Q: What does r²SCAN give for Ba2AlTaO6 [R-3m] (remark: without LO-TO splitting)?
A: The highest Γ-point phonon frequency is 814 cm⁻¹.